Relaxed structures from a DFT study of the etch step (*Ge)2(*GeH)Ge(SH) + HF(g) + HF(g) → (*Ge)2GeF(SH) + *GeH2 + HF(g) (HF breaking the Ge-Ge dimer bond, with a second HF as the proton's relay) on Ge(100)-(2×1), with one SH and one H on each dimer, and every SH on the same side of the row

They can include metastable forms and reference structures, such as a clean host or a free molecule. Learned potentials proposed many of the starting structures, and made any amorphous part.

A slab (F2Ge56H26S4), relaxed in r2SCAN+rVV10 with the first 32 atoms held:
88
Lattice="11.3135 0 0 0 11.3135 0 0 0 27.5" pbc="T T F"
H 3.677 0.849 6.008
H 9.332 0.846 6.002
H 4.809 1.98 6.006
H 10.468 1.982 6.001
H 0.847 3.673 6.001
H 6.505 3.678 6.008
H 1.982 4.81 6.002
H 7.637 4.81 6.006
H 3.674 6.501 6
H 9.333 6.506 6.008
H 4.812 7.637 6.001
H 10.465 7.64 6.005
H 0.85 9.334 6.009
H 6.503 9.33 6.001
H 1.98 10.467 6.006
H 7.641 10.466 6
Ge 2.828 0 6.938
Ge 8.485 0 6.938
Ge 0 2.828 6.938
Ge 5.657 2.828 6.938
Ge 2.828 5.657 6.938
Ge 8.485 5.657 6.938
Ge 0 8.485 6.938
Ge 5.657 8.485 6.938
Ge 1.414 1.414 8.353
Ge 7.071 1.414 8.353
Ge 4.243 4.243 8.353
Ge 9.899 4.243 8.353
Ge 1.414 7.071 8.353
Ge 7.071 7.071 8.353
Ge 4.243 9.899 8.353
Ge 9.899 9.899 8.353
Ge 11.292 0.024 9.761
Ge 8.51 2.804 9.756
Ge 2.804 2.85 9.762
Ge 0.021 5.635 9.757
Ge 5.637 5.679 9.759
Ge 2.848 8.467 9.758
Ge 8.463 8.506 9.763
Ge 5.676 11.292 9.756
Ge 4.239 1.41 11.086
Ge 7.078 4.242 11.081
Ge 9.903 7.069 11.089
Ge 1.415 9.904 11.089
Ge 4.242 7.074 11.248
Ge 9.899 1.416 11.257
Ge 1.406 4.242 11.256
Ge 7.068 9.903 11.252
Ge 5.666 2.82 12.436
Ge 8.502 5.64 12.454
Ge 0.005 8.484 12.452
Ge 2.832 11.31 12.462
Ge 8.477 0.007 12.712
Ge 11.307 2.831 12.726
Ge 2.82 5.667 12.702
Ge 5.647 8.495 12.709
Ge 1.488 1.335 14.011
Ge 6.992 1.503 14.011
Ge 4.314 4.159 13.967
Ge 9.817 4.317 14.045
Ge 7.158 7 13.973
Ge 1.341 7.159 14.011
Ge 9.972 9.825 13.995
Ge 4.157 9.973 14.026
Ge 6.179 5.131 15.215
Ge 5.144 0.518 15.272
Ge 3.382 2.29 15.253
Ge 7.956 3.343 15.307
Ge 10.816 6.175 15.286
Ge 9.034 7.938 15.256
Ge 2.294 9.014 15.292
Ge 0.515 10.791 15.275
H 5.504 0.173 16.725
H 8.294 2.926 16.739
H 11.217 5.846 16.727
H 2.661 8.636 16.734
H 2.152 3.807 17.134
S 5.357 5.901 17.206
S 11.227 0.191 17.305
H 6.281 6.884 17.323
S 8.458 8.583 17.341
S 3.015 2.81 17.404
H 10.403 10.457 17.525
F 8.965 5.315 17.919
H 8.79 7.395 17.888
H 6.329 4.668 18.424
H 8.286 4.826 18.372
F 6.984 4.163 18.936

A slab (F2Ge56H26S4), relaxed in r2SCAN+rVV10 with the first 32 atoms held:
88
Lattice="11.3135 0 0 0 11.3135 0 0 0 27.5" pbc="T T F"
H 3.677 0.849 6.008
H 9.332 0.846 6.002
H 4.809 1.98 6.006
H 10.468 1.982 6.001
H 0.847 3.673 6.001
H 6.505 3.678 6.008
H 1.982 4.81 6.002
H 7.637 4.81 6.006
H 3.674 6.501 6
H 9.333 6.506 6.008
H 4.812 7.637 6.001
H 10.465 7.64 6.005
H 0.85 9.334 6.009
H 6.503 9.33 6.001
H 1.98 10.467 6.006
H 7.641 10.466 6
Ge 2.828 0 6.938
Ge 8.485 0 6.938
Ge 0 2.828 6.938
Ge 5.657 2.828 6.938
Ge 2.828 5.657 6.938
Ge 8.485 5.657 6.938
Ge 0 8.485 6.938
Ge 5.657 8.485 6.938
Ge 1.414 1.414 8.353
Ge 7.071 1.414 8.353
Ge 4.243 4.243 8.353
Ge 9.899 4.243 8.353
Ge 1.414 7.071 8.353
Ge 7.071 7.071 8.353
Ge 4.243 9.899 8.353
Ge 9.899 9.899 8.353
Ge 11.289 0.022 9.76
Ge 8.507 2.806 9.757
Ge 2.809 2.85 9.764
Ge 0.025 5.633 9.755
Ge 5.635 5.675 9.76
Ge 2.849 8.463 9.756
Ge 8.462 8.511 9.761
Ge 5.675 11.297 9.758
Ge 4.245 1.416 11.097
Ge 7.067 4.233 11.088
Ge 9.906 7.072 11.078
Ge 1.415 9.9 11.082
Ge 4.238 7.067 11.249
Ge 9.896 1.417 11.255
Ge 1.414 4.244 11.257
Ge 7.067 9.91 11.252
Ge 8.499 5.646 12.432
Ge 0.011 8.477 12.447
Ge 5.668 2.818 12.474
Ge 2.827 11.308 12.45
Ge 8.471 0.017 12.719
Ge 11.312 2.83 12.714
Ge 2.827 5.658 12.719
Ge 5.639 8.498 12.697
Ge 1.494 1.337 13.998
Ge 4.309 4.15 14.012
Ge 9.81 4.315 14.01
Ge 7.152 7.002 13.952
Ge 1.348 7.161 14.022
Ge 9.981 9.833 13.975
Ge 4.152 9.977 14.011
Ge 6.988 1.492 14.059
Ge 6.195 5.144 15.222
Ge 9.038 7.938 15.215
Ge 5.129 0.493 15.3
Ge 3.358 2.272 15.286
Ge 7.972 3.357 15.313
Ge 10.804 6.165 15.261
Ge 2.296 9.024 15.292
Ge 0.512 10.798 15.267
H 5.468 0.056 16.726
H 8.395 3.034 16.748
H 11.12 5.836 16.728
H 2.667 8.65 16.734
S 5.455 5.993 17.217
S 11.167 0.17 17.292
S 2.617 2.8 17.324
H 6.406 6.959 17.272
S 8.434 8.524 17.33
H 10.197 10.547 17.386
F 5.934 2.337 17.792
H 3.85 2.75 17.867
H 9.233 7.625 17.93
H 6.401 2.971 18.328
H 6.491 4.888 18.461
F 6.992 4.243 18.998

A slab (F2Ge56H26S4), relaxed in r2SCAN+rVV10 with the first 32 atoms held:
88
Lattice="11.3135 0 0 0 11.3135 0 0 0 27.5" pbc="T T F"
H 3.677 0.849 6.008
H 9.332 0.846 6.002
H 4.809 1.98 6.006
H 10.468 1.982 6.001
H 0.847 3.673 6.001
H 6.505 3.678 6.008
H 1.982 4.81 6.002
H 7.637 4.81 6.006
H 3.674 6.501 6
H 9.333 6.506 6.008
H 4.812 7.637 6.001
H 10.465 7.64 6.005
H 0.85 9.334 6.009
H 6.503 9.33 6.001
H 1.98 10.467 6.006
H 7.641 10.466 6
Ge 2.828 0 6.938
Ge 8.485 0 6.938
Ge 0 2.828 6.938
Ge 5.657 2.828 6.938
Ge 2.828 5.657 6.938
Ge 8.485 5.657 6.938
Ge 0 8.485 6.938
Ge 5.657 8.485 6.938
Ge 1.414 1.414 8.353
Ge 7.071 1.414 8.353
Ge 4.243 4.243 8.353
Ge 9.899 4.243 8.353
Ge 1.414 7.071 8.353
Ge 7.071 7.071 8.353
Ge 4.243 9.899 8.353
Ge 9.899 9.899 8.353
Ge 11.293 0.025 9.76
Ge 8.509 2.807 9.759
Ge 2.799 2.852 9.756
Ge 0.019 5.638 9.761
Ge 5.64 5.678 9.76
Ge 2.85 8.466 9.759
Ge 8.465 8.501 9.76
Ge 5.678 11.29 9.757
Ge 4.234 1.412 11.075
Ge 7.081 4.247 11.088
Ge 9.896 7.068 11.098
Ge 1.416 9.905 11.087
Ge 4.247 7.073 11.249
Ge 7.07 9.892 11.249
Ge 9.903 1.417 11.255
Ge 1.407 4.241 11.255
Ge 5.65 2.827 12.425
Ge 8.5 5.64 12.477
Ge 0.004 8.491 12.452
Ge 2.839 11.308 12.457
Ge 8.478 0.002 12.699
Ge 11.305 2.835 12.728
Ge 2.825 5.663 12.698
Ge 5.661 8.481 12.717
Ge 1.502 1.346 14.002
Ge 6.972 1.486 13.971
Ge 4.315 4.165 13.976
Ge 7.153 6.988 14.015
Ge 1.334 7.146 13.996
Ge 9.961 9.82 14.005
Ge 4.175 9.976 14.017
Ge 9.824 4.31 14.062
Ge 0.548 10.773 15.239
Ge 5.139 0.527 15.271
Ge 3.369 2.308 15.261
Ge 7.934 3.313 15.259
Ge 6.193 5.094 15.251
Ge 10.826 6.172 15.298
Ge 9.039 7.934 15.274
Ge 2.315 8.993 15.263
H 5.528 0.174 16.714
H 8.167 2.855 16.699
H 11.269 5.865 16.729
H 2.655 8.639 16.719
F 10.745 2.99 17.115
H 10.848 2.036 17.24
H 4.633 6.211 17.171
S 2.712 2.923 17.306
S 8.509 8.695 17.318
S 0.118 0.093 17.391
S 5.74 5.487 17.421
H 10.335 10.632 17.538
H 3.905 3.487 17.603
H 9.709 4.207 17.738
F 9.133 4.932 17.89
H 8.459 7.476 17.889

A slab (F2Ge56H26S4), relaxed in r2SCAN+rVV10 with the first 32 atoms held:
88
Lattice="11.3135 0 0 0 11.3135 0 0 0 27.5" pbc="T T F"
H 3.677 0.849 6.008
H 9.332 0.846 6.002
H 4.809 1.98 6.006
H 10.468 1.982 6.001
H 0.847 3.673 6.001
H 6.505 3.678 6.008
H 1.982 4.81 6.002
H 7.637 4.81 6.006
H 3.674 6.501 6
H 9.333 6.506 6.008
H 4.812 7.637 6.001
H 10.465 7.64 6.005
H 0.85 9.334 6.009
H 6.503 9.33 6.001
H 1.98 10.467 6.006
H 7.641 10.466 6
Ge 2.828 0 6.938
Ge 8.485 0 6.938
Ge 0 2.828 6.938
Ge 5.657 2.828 6.938
Ge 2.828 5.657 6.938
Ge 8.485 5.657 6.938
Ge 0 8.485 6.938
Ge 5.657 8.485 6.938
Ge 1.414 1.414 8.353
Ge 7.071 1.414 8.353
Ge 4.243 4.243 8.353
Ge 9.899 4.243 8.353
Ge 1.414 7.071 8.353
Ge 7.071 7.071 8.353
Ge 4.243 9.899 8.353
Ge 9.899 9.899 8.353
Ge 11.289 0.022 9.76
Ge 2.809 2.85 9.764
Ge 8.507 2.805 9.757
Ge 0.025 5.633 9.755
Ge 5.635 5.676 9.759
Ge 2.848 8.464 9.756
Ge 8.462 8.511 9.761
Ge 5.675 11.297 9.758
Ge 4.245 1.415 11.097
Ge 7.067 4.232 11.085
Ge 9.907 7.073 11.077
Ge 1.414 9.9 11.084
Ge 4.238 7.067 11.248
Ge 9.897 1.415 11.255
Ge 1.414 4.244 11.256
Ge 7.067 9.909 11.252
Ge 8.499 5.646 12.428
Ge 5.668 2.818 12.472
Ge 0.01 8.477 12.45
Ge 2.827 11.308 12.452
Ge 8.473 0.015 12.72
Ge 11.312 2.829 12.713
Ge 2.827 5.658 12.717
Ge 5.64 8.498 12.696
Ge 7.152 7.001 13.947
Ge 1.493 1.337 14.001
Ge 4.308 4.15 14.009
Ge 9.81 4.316 14.004
Ge 1.349 7.159 14.021
Ge 9.98 9.83 13.983
Ge 4.155 9.978 14.011
Ge 6.99 1.494 14.057
Ge 6.191 5.147 15.218
Ge 9.035 7.931 15.217
Ge 5.132 0.495 15.298
Ge 3.361 2.272 15.287
Ge 7.974 3.361 15.31
Ge 10.804 6.163 15.257
Ge 2.3 9.022 15.292
Ge 0.514 10.796 15.27
H 5.469 0.063 16.727
H 8.403 3.039 16.742
H 11.118 5.832 16.726
H 2.672 8.652 16.734
S 5.449 6.007 17.21
S 11.177 0.167 17.297
S 2.649 2.789 17.338
H 6.39 6.985 17.253
S 8.445 8.496 17.343
H 10.254 10.503 17.422
F 5.974 2.341 17.811
H 3.883 2.679 17.87
H 9.149 7.507 17.92
H 6.436 2.996 18.325
H 6.516 4.924 18.435
F 7.029 4.283 18.966

A slab (F2Ge56H26S4), relaxed in r2SCAN+rVV10 with the first 32 atoms held:
88
Lattice="11.3135 0 0 0 11.3135 0 0 0 27.5" pbc="T T F"
H 3.677 0.849 6.008
H 9.332 0.846 6.002
H 4.809 1.98 6.006
H 10.468 1.982 6.001
H 0.847 3.673 6.001
H 6.505 3.678 6.008
H 1.982 4.81 6.002
H 7.637 4.81 6.006
H 3.674 6.501 6
H 9.333 6.506 6.008
H 4.812 7.637 6.001
H 10.465 7.64 6.005
H 0.85 9.334 6.009
H 6.503 9.33 6.001
H 1.98 10.467 6.006
H 7.641 10.466 6
Ge 2.828 0 6.938
Ge 8.485 0 6.938
Ge 0 2.828 6.938
Ge 5.657 2.828 6.938
Ge 2.828 5.657 6.938
Ge 8.485 5.657 6.938
Ge 0 8.485 6.938
Ge 5.657 8.485 6.938
Ge 1.414 1.414 8.353
Ge 7.071 1.414 8.353
Ge 4.243 4.243 8.353
Ge 9.899 4.243 8.353
Ge 1.414 7.071 8.353
Ge 7.071 7.071 8.353
Ge 4.243 9.899 8.353
Ge 9.899 9.899 8.353
Ge 11.293 0.021 9.758
Ge 8.508 2.806 9.757
Ge 2.807 2.852 9.76
Ge 0.021 5.636 9.758
Ge 5.635 5.679 9.759
Ge 2.848 8.464 9.759
Ge 8.464 8.506 9.76
Ge 5.676 11.293 9.757
Ge 4.24 1.412 11.087
Ge 7.072 4.24 11.084
Ge 9.902 7.073 11.088
Ge 1.415 9.902 11.087
Ge 7.063 9.894 11.25
Ge 9.902 1.415 11.25
Ge 1.417 4.249 11.253
Ge 4.24 7.07 11.252
Ge 5.66 2.824 12.449
Ge 8.491 5.65 12.45
Ge 0.014 8.476 12.454
Ge 2.835 11.308 12.456
Ge 8.477 0.001 12.699
Ge 0.007 2.829 12.707
Ge 2.823 5.667 12.719
Ge 5.639 8.492 12.714
Ge 1.5 1.346 14.002
Ge 6.993 1.484 14.003
Ge 4.313 4.164 13.998
Ge 9.834 4.319 14.005
Ge 7.14 6.997 13.99
Ge 1.357 7.169 14.031
Ge 9.988 9.841 13.983
Ge 4.155 9.972 14.023
Ge 6.22 5.094 15.224
Ge 9.053 7.932 15.202
Ge 5.147 0.503 15.267
Ge 3.394 2.278 15.266
Ge 7.989 3.326 15.263
Ge 10.823 6.164 15.271
Ge 2.304 9.026 15.305
Ge 0.534 10.799 15.262
F 5.638 8.582 16.375
F 2.847 5.905 16.467
H 5.508 0.174 16.721
H 8.324 2.989 16.723
H 11.131 5.828 16.737
H 3.746 5.927 16.81
H 2.655 8.692 16.757
H 6.512 8.673 16.754
H 2.467 3.899 17.218
S 11.25 0.208 17.298
S 8.496 8.603 17.322
S 3.011 2.686 17.438
S 5.69 5.672 17.369
H 10.551 10.407 17.591
H 5.426 4.398 17.73
H 8.324 7.357 17.806

A slab (FGe56H25S4), relaxed in r2SCAN+rVV10 with the first 32 atoms held:
86
Lattice="11.3135 0 0 0 11.3135 0 0 0 27.5" pbc="T T F"
H 3.677 0.849 6.008
H 9.332 0.846 6.002
H 4.809 1.98 6.006
H 10.468 1.982 6.001
H 0.847 3.673 6.001
H 6.505 3.678 6.008
H 1.982 4.81 6.002
H 7.637 4.81 6.006
H 3.674 6.501 6
H 9.333 6.506 6.008
H 4.812 7.637 6.001
H 10.465 7.64 6.005
H 0.85 9.334 6.009
H 6.503 9.33 6.001
H 1.98 10.467 6.006
H 7.641 10.466 6
Ge 2.828 0 6.938
Ge 8.485 0 6.938
Ge 0 2.828 6.938
Ge 5.657 2.828 6.938
Ge 2.828 5.657 6.938
Ge 8.485 5.657 6.938
Ge 0 8.485 6.938
Ge 5.657 8.485 6.938
Ge 1.414 1.414 8.353
Ge 7.071 1.414 8.353
Ge 4.243 4.243 8.353
Ge 9.899 4.243 8.353
Ge 1.414 7.071 8.353
Ge 7.071 7.071 8.353
Ge 4.243 9.899 8.353
Ge 9.899 9.899 8.353
Ge 11.288 0.025 9.764
Ge 2.832 2.839 9.76
Ge 8.515 2.8 9.76
Ge 0.005 5.642 9.756
Ge 5.63 5.684 9.762
Ge 2.844 8.47 9.756
Ge 8.475 8.481 9.76
Ge 5.67 11.308 9.752
Ge 4.273 1.43 11.134
Ge 7.073 4.242 11.076
Ge 9.88 7.039 11.138
Ge 1.411 9.902 11.092
Ge 1.417 4.241 11.197
Ge 7.07 9.898 11.192
Ge 9.9 1.414 11.269
Ge 4.232 7.082 11.25
Ge 2.832 0.003 12.464
Ge 5.716 2.857 12.51
Ge 8.447 5.602 12.519
Ge -0.001 8.48 12.462
Ge 0.024 2.871 12.679
Ge 2.78 5.663 12.667
Ge 5.645 8.543 12.664
Ge 8.442 11.289 12.674
Ge 1.474 1.346 13.995
Ge 7.026 1.461 14.042
Ge 4.242 4.165 13.953
Ge 9.846 4.288 14.045
Ge 1.331 7.148 14.021
Ge 7.129 7.08 13.96
Ge 9.965 9.841 13.983
Ge 4.164 9.99 14.024
Ge 9.015 7.972 15.248
Ge 5.142 0.528 15.294
H 9.868 1.446 15.301
Ge 3.354 2.287 15.26
Ge 8.778 2.532 15.345
Ge 5.71 5.596 15.259
Ge 10.783 6.18 15.286
Ge 2.3 9.011 15.269
Ge 0.537 10.774 15.253
F 6.854 4.478 16.03
H 5.474 0.174 16.75
H 11.138 5.848 16.745
H 2.594 8.716 16.74
H 8.489 2.82 16.809
S 4.736 6.628 16.964
H 1.583 3.178 17.111
H 3.944 5.569 17.245
S 8.408 8.714 17.278
S 0.132 0.019 17.389
S 2.868 2.883 17.379
H 10.726 10.22 17.641
H 7.931 7.53 17.707

A slab (FGe56H25S4), relaxed in r2SCAN+rVV10 with the first 32 atoms held:
86
Lattice="11.3135 0 0 0 11.3135 0 0 0 27.5" pbc="T T F"
H 3.677 0.849 6.008
H 9.332 0.846 6.002
H 4.809 1.98 6.006
H 10.468 1.982 6.001
H 0.847 3.673 6.001
H 6.505 3.678 6.008
H 1.982 4.81 6.002
H 7.637 4.81 6.006
H 3.674 6.501 6
H 9.333 6.506 6.008
H 4.812 7.637 6.001
H 10.465 7.64 6.005
H 0.85 9.334 6.009
H 6.503 9.33 6.001
H 1.98 10.467 6.006
H 7.641 10.466 6
Ge 2.828 0 6.938
Ge 8.485 0 6.938
Ge 0 2.828 6.938
Ge 5.657 2.828 6.938
Ge 2.828 5.657 6.938
Ge 8.485 5.657 6.938
Ge 0 8.485 6.938
Ge 5.657 8.485 6.938
Ge 1.414 1.414 8.353
Ge 7.071 1.414 8.353
Ge 4.243 4.243 8.353
Ge 9.899 4.243 8.353
Ge 1.414 7.071 8.353
Ge 7.071 7.071 8.353
Ge 4.243 9.899 8.353
Ge 9.899 9.899 8.353
Ge 11.289 0.024 9.765
Ge 2.832 2.84 9.761
Ge 8.515 2.798 9.76
Ge 0.008 5.641 9.753
Ge 5.63 5.684 9.761
Ge 2.842 8.471 9.759
Ge 8.474 8.481 9.76
Ge 5.669 11.31 9.753
Ge 4.274 1.433 11.136
Ge 7.072 4.24 11.075
Ge 9.886 7.04 11.132
Ge 1.41 9.904 11.099
Ge 1.417 4.242 11.199
Ge 4.232 7.08 11.25
Ge 7.067 9.899 11.192
Ge 9.9 1.411 11.269
Ge 2.834 0.007 12.467
Ge 5.716 2.859 12.516
Ge 8.46 5.597 12.506
Ge 11.307 8.481 12.468
Ge 0.025 2.867 12.678
Ge 2.78 5.666 12.67
Ge 5.643 8.54 12.664
Ge 8.438 11.288 12.675
Ge 7.151 7.08 13.939
Ge 1.482 1.358 13.995
Ge 7.023 1.459 14.045
Ge 4.242 4.17 13.962
Ge 9.85 4.285 14.04
Ge 1.332 7.15 14.025
Ge 9.957 9.843 13.993
Ge 4.165 9.992 14.028
Ge 5.718 5.618 15.243
Ge 0.535 10.787 15.24
Ge 5.136 0.532 15.3
H 9.86 1.454 15.32
Ge 3.349 2.303 15.276
Ge 8.77 2.542 15.347
Ge 10.793 6.166 15.286
Ge 9.031 7.952 15.251
Ge 2.294 9.021 15.27
F 6.839 4.534 16.091
H 11.132 5.84 16.748
H 5.481 0.166 16.75
H 8.471 2.845 16.806
H 2.568 8.748 16.75
S 4.614 6.639 16.882
H 5.569 7.574 17.077
S 2.686 2.962 17.312
S 8.429 8.55 17.34
S 0.118 0.059 17.365
H 3.76 3.749 17.515
H 8.232 7.28 17.745
H 11.205 10.108 17.769

A slab (FGe56H25S4), relaxed in r2SCAN+rVV10 with the first 32 atoms held:
86
Lattice="11.3135 0 0 0 11.3135 0 0 0 27.5" pbc="T T F"
H 3.677 0.849 6.008
H 9.332 0.846 6.002
H 4.809 1.98 6.006
H 10.468 1.982 6.001
H 0.847 3.673 6.001
H 6.505 3.678 6.008
H 1.982 4.81 6.002
H 7.637 4.81 6.006
H 3.674 6.501 6
H 9.333 6.506 6.008
H 4.812 7.637 6.001
H 10.465 7.64 6.005
H 0.85 9.334 6.009
H 6.503 9.33 6.001
H 1.98 10.467 6.006
H 7.641 10.466 6
Ge 2.828 0 6.938
Ge 8.485 0 6.938
Ge 0 2.828 6.938
Ge 5.657 2.828 6.938
Ge 2.828 5.657 6.938
Ge 8.485 5.657 6.938
Ge 0 8.485 6.938
Ge 5.657 8.485 6.938
Ge 1.414 1.414 8.353
Ge 7.071 1.414 8.353
Ge 4.243 4.243 8.353
Ge 9.899 4.243 8.353
Ge 1.414 7.071 8.353
Ge 7.071 7.071 8.353
Ge 4.243 9.899 8.353
Ge 9.899 9.899 8.353
Ge 11.289 0.025 9.765
Ge 2.832 2.838 9.76
Ge 8.517 2.799 9.76
Ge 0.005 5.642 9.755
Ge 5.63 5.684 9.761
Ge 2.843 8.473 9.758
Ge 8.474 8.481 9.76
Ge 5.67 11.307 9.754
Ge 4.272 1.429 11.135
Ge 7.075 4.243 11.073
Ge 9.881 7.04 11.137
Ge 1.413 9.907 11.097
Ge 1.415 4.24 11.196
Ge 4.232 7.081 11.249
Ge 7.069 9.897 11.195
Ge 9.901 1.413 11.27
Ge 2.832 0.008 12.473
Ge 5.719 2.856 12.505
Ge 8.451 5.601 12.516
Ge 11.312 8.482 12.462
Ge 0.026 2.869 12.682
Ge 2.776 5.666 12.662
Ge 5.646 8.536 12.669
Ge 8.441 11.289 12.673
Ge 4.24 4.165 13.937
Ge 1.476 1.355 14.008
Ge 7.027 1.463 14.04
Ge 9.849 4.289 14.043
Ge 1.331 7.15 14.019
Ge 7.138 7.073 13.963
Ge 9.962 9.843 13.985
Ge 4.163 9.984 14.027
Ge 5.146 0.521 15.291
H 9.862 1.454 15.314
Ge 3.366 2.293 15.259
Ge 8.773 2.54 15.345
Ge 5.697 5.597 15.25
Ge 10.791 6.176 15.287
Ge 9.025 7.965 15.25
Ge 2.294 9.015 15.269
Ge 0.533 10.779 15.254
F 6.799 4.475 16.078
H 5.483 0.176 16.748
H 11.146 5.842 16.744
H 2.574 8.721 16.743
H 8.474 2.838 16.805
S 4.685 6.671 16.91
H 3.744 5.715 17.065
S 2.756 2.943 17.325
S 8.417 8.678 17.293
S 0.114 0.011 17.389
H 10.747 10.187 17.638
H 8.026 7.467 17.73
H 4.023 3.073 17.76
